Calculated properties

crystal  functional  conduction band offset of In₀.₁₂₅Al₀.₈₇₅N with respect to Al₀.₅₆₂₅Ga₀.₄₃₇₅N [eV]  calculated Eg(Al₀.₅₆₂₅Ga₀.₄₃₇₅N) [eV]  calculated Eg(In₀.₁₂₅Al₀.₈₇₅N) [eV]
AlGaN (Al fraction 0.5625)/InAlN (In fraction 0.125) heterostructure on AlN(0001)  HSE06 + spin-orbit coupling  -0.110  4.54  4.46